Calculated properties

* F⁻-induced Si–O bond scission in the SiO2 model cluster Si(OH)2F-OSiH3 in water, 1 further explicit water, etchant at 1 mol/L, associative path: ωB97M-V/SMD//B3LYP-D4 (remark: this method missed its lab check; with so few waters the barrier may be far off) ΔG‡ at 25 °C (maximum rise in G from the reactants or any prior minimum) 64.1 kJ mol⁻¹, log10 of the Eyring rate constant per bond (s⁻¹) at 25 °C and 1 M etchant 1.6, decimal logarithm of the second-order Eyring rate coefficient per bond in dm³ mol⁻¹ s⁻¹ at 25 °C and infinite dilution 8.9
* amorphous Ga-Zn oxide (Ga:Zn = 1:5), Ga atom (with a share of the trapped electrons; neighbours O at 1.88, 1.88 and 1.95 Å; nearest metal Ga at 2.50 Å; 1.79 Å from the defect) at an O vacancy with one H 2.3 Å away (charge -1; as H on metal; the missing O was bonded to 2 Ga and 1 Zn; the metals nearest to the vacant site are Ga at 1.6 Å, Ga at 1.8 Å, Zn at 2.5 Å, Zn at 2.9 Å and Zn at 3.3 Å): r²SCAN ΔSCF (remark: not checked against measurements; a learned potential made the glass; metals trap two of the electrons, and in HSE06 such forms are almost never as stable as charge +1; without the cell's charged background, about 0.2 eV higher per unit of positive charge) gallium 2p core-level binding energy minus its mean value in the film without defects -0.36 eV
* shorted metal-ferroelectric-metal structure of Pca2_1 ZrO2(001) with W(110) as top and bottom electrodes, 8 cation planes thick, bcc W strained to fit the film, abrupt single-domain model, polarization counted from cubic fluorite, with 1/2 N added for each outermost cation at its top interface, polarized away from the top interface, at the interface that the polarization points away from: r²SCAN+rVV10 (remark: not checked against measurements) surface density of contacts between the film's N and the electrode's W 11.3 per nm², shortest distance from a film nitrogen atom to an electrode tungsten atom 1.99 Å, mean contact distance d(N_film–W_electrode) 2.08 Å, surface density of contacts between the film's O and the electrode's W 18.8 per nm², shortest distance from a film oxygen atom to an electrode tungsten atom 2.04 Å, mean contact distance d(O_film–W_electrode) 2.17 Å
* Ni3Al (space group Pm-3m), interstitial N, under 1 bar of N2, if no compound forms: PBEsol on rescaled r²SCAN geometries (remark: not checked against measurements; run without spin, though r2SCAN would give the crystal moments) log10 of the equilibrium concentration of dissolved N in atoms per host atom at 800 °C -2.3
* rhombohedral lanthanum aluminum oxide (space group R-3c), N–N complex (N_O–N_O), in its lowest form at each charge: DD-r²SCAN (remark: rough, as the host's stress is far from linear; not checked against measurements) charge-state +2 relaxation volume, Fermi level pinned to the valence band edge 9.9 Å3, V_rel (q = +2, EF = CBM) 7.3 Å3
* silicon interstitial in amorphous Ta39Al14N47, relaxed from the largest voids, mean over sites: RPBE on r²SCAN geometries (remark: not checked against measurements; a learned potential made the glass) solution energy with bulk silicon as the reference state 1.61 eV
* diamond-cubic germanium, substitutional Co dopant (Co_Ge), at the measured lattice, charge 0, spin 1/2, about C3v symmetry, nucleus: Co with 4 Ge at 2.35 to 2.38 Å, part of the defect and with the most spin: r²SCAN on HSE06 geometries (remark: not checked against measurements; may be spin-contaminated) ⁵⁹Co nuclear quadrupole coupling constant -33.7 MHz
* hydroxylated m-HfO2(-111) slab with 2.3 singly coordinated and 2.3 bridge-bonded OH groups per nm² of surface, Si atom (in H3OSi; bonded to 2 H and O, and to 2 O of the surface) of the adsorbed product of the step O-SiH2(NEt2)* + H2O → O-SiH2(OH)* + HNEt2 (earlier: SiH2(NEt2)2 binds at O-H and loses NEt2 as HNEt2), coverage 0.76 per nm²: r²SCAN on r²SCAN+rVV10 geometries (remark: the product may have lower forms) atoms-in-molecules (AIM) charge on Si in the ground state 3.01 e, net Bader charge of the core-ionized silicon atom, core-hole charge included 2.70 e, Bader electrons gained by the adsorbate upon core-hole creation (overestimates the charge transfer) 0.49
* corundum (aluminium oxide), Pt at the Al position (Pt_Al), charge -1, spin 1, about C3 symmetry, nucleus: Al with 6 O at 1.81 to 1.99 Å, 3.59 Å from the atom with the most spin, mean of 3 alike: PBEsol on HSE06 geometries ²⁷Al nuclear quadrupole coupling constant (NQCC) -4.37 MHz, Voronoi spin population of the atom 0.003 electrons
* tricarbonyl(1,3-cyclohexadiene)ruthenium adsorbed on bare W(110), coverage 0.88 per nm², intact: r²SCAN+rVV10 (remark: partly dissociated, with a bond stretched by over 18%) ΔWF on adsorption -0.65 eV
* MgZn3Se4 (space group P-43m), Be at the Mg position (Be_Mg), an ordered alloy: DD-RSH-CAM shortest Be–Se bond length, q = +2 2.17 Å, off-center distance of the Be dopant, charge state +2 0.34 Å
* shorted BaTiO3-based FeCAP (P4mm phase, (001) orientation) with Al(001) electrodes, 16 cation planes thick, ending in TiO2 below and BaO above, fcc Al strained to fit the film, started as one domain, polarized away from the top interface, at the interface that the polarization points toward: r²SCAN+rVV10 (remark: not checked against measurements; an electrode reconstructed) surface density of contacts between the film's O and the electrode's Al 12.7 per nm², shortest distance from a film oxygen atom to an electrode aluminum atom 1.89 Å, mean contact distance d(O_film–Al_electrode) 1.89 Å, surface density of contacts between the film's Ti and the electrode's Al 25.4 per nm², shortest distance from a film titanium atom to an electrode aluminum atom 2.83 Å, mean contact distance d(Ti_film–Al_electrode) 2.84 Å
* interstitial O in amorphous In-Ga-Zn-O with an In:Ga:Zn atomic ratio of 5:1:3: DFT-HSE06 (remark: a learned potential made the glass; not checked against measurements; it may sooner change its charge at most sites; a lower hop is often missed) standard deviation over sites of the lowest single-hop barrier (charge -2, the spare oxide ion moves on) 0.20 eV, standard deviation over sites of the lowest single-hop barrier (charge 0, the O-O bond passes to another pair of O) 0.27 eV
* Al4Sb3As (space group P-43m), Y at the Al position (Y_Al), an ordered alloy, in the growth that favours it most, with chemical potentials relative to the elements of -2.46 eV for Y and 0 eV for Al: r²SCAN+rVV10 with HSE06 band edges (remark: the defect may not keep this charge in a larger cell; not checked against measurements) E_form at the VBM (q = +2) 3.03 eV, E_form at the VBM (q = -1) 4.01 eV
* rock salt Al0.67Sc0.33N with As on 8.33% of the anion sites, stress-free, one quasi-random Al32Sc16N44As4 cell: r²SCAN+rVV10 average QTAIM atomic charge of Al 2.49 e, average QTAIM atomic charge of Sc 1.88 e, average QTAIM atomic charge of As -2.05 e, average QTAIM atomic charge of N -2.31 e
* Zn-substituted 3C-SiC (F-43m, 1.56% of the C sublattice, dopant concentration 7.6×10²⁰ cm⁻³), periodic array of neutral dopants, at the undoped r2SCAN lattice, no spin-orbit coupling: DFT-r2SCAN (remark: not checked against measurements; one dopant per cell can't show mixed charge states) ratio of free-carrier concentration in the host bands to dopant concentration 0.00
* c-boron monophosphide, interstitial Ni atom (Ni_i), neutral: r²SCAN + T-matrix (remark: not checked against measurements) minimum resonant phonon-scattering frequency, sharp or broad, from the phase shifts δ(ω) 2.8 THz
* interstitial Pt inside the layer in free-standing monolayer 2H-MoTe2: DFT-HSE06 preferred charge state when the Fermi level lies at the middle of the band gap 0.00 e, highest thermodynamically stable charge state 1 e, minimum stable charge state -1 e
* Pt(CH3)(CO)2* on Pt(111): rev-vdW-DF2 (remark: this method missed its lab check; a ligand is bound by another atom than usual) energy of formation from Pt(s), CH4(g), H2O(g) and H2(g) 3.09 eV
* polar o-phase HfO2 (Pca2_1) doped with Ca on 3.12% of cation sites, with 1.56% of the O sites vacant for charge compensation and a further 3.12% vacant uncompensated, stress-free, one quasi-random Hf31CaO61 cell, single domain, axis 1 the long one and 3 along the polarization as counted from fluorite: DFT-r2SCAN (remark: not checked against measurements) elastic tensor component C11 359 GPa, elastic tensor component C22 384 GPa, elastic tensor component C33 380 GPa, elastic tensor component C23 128 GPa, elastic tensor component C13 110 GPa, elastic tensor component C12 142 GPa
* hydroxylated rutile SnO2(110) with 4.7 terminal OH and 4.7 bridging OH per nm², reaction O-H* + ZnEt2 → O-ZnEt* + C2H6 (first ligand exchange), 1.29 nm² cell: RPBE//r²SCAN+rVV10 (remark: r2SCAN+rVV10 missed its lab check on barriers; charge probably enters the slab's conduction band, so it's sensitive to the k-mesh and method; sensitive to the slab's thickness; the path was followed in a higher electronic state; the surface has already gained unpaired spins) activation energy from the adsorbed state 1.03 eV
* bond cleavage in CH3OH* yielding CH3O* and H* on the (111) facet of Ir after preadsorption of 1.9 C5H4Et per nm², 1.61 nm² cell: rev-vdW-DF2 (remark: this method missed its lab check on clean surfaces' barriers) activation barrier relative to the adsorbed reactant 0.64 eV, reverse activation energy relative to the separately adsorbed products 0.46 eV
* β-Si3N4(0001) functionalized with NH2 at 6.0/nm² and NH at 6.0/nm², band of the antisymmetric N-H stretch of weakly hydrogen-bonded NH2 bonded to Hf and Si (one mode per cell) at the reacting site before the step N-Hf(NH2)(NEtMe)2* + NH3 → N-Hf(NH2)2(NEtMe)* + HNEtMe (earlier: Hf(NEtMe)4 binds at N-H and loses NEtMe as HNEtMe, then NH3 replaces the grafted group's NEtMe with NH2, releasing HNEtMe), 1.5 nm² cell: DFT-PBEsol d_avg of the bonds involved in the stretching mode 1.026 Å
* scandium trialuminide (Al3Sc) (space group Pm-3m), one added atom of scandium, having taken the site of one Al, which it pushed off: r²SCAN + defect scattering theory (remark: not checked against measurements; less reliable, as a host atom has left its site) residual resistivity per atomic percent in the dilute limit 26.8 μΩ cm per at.%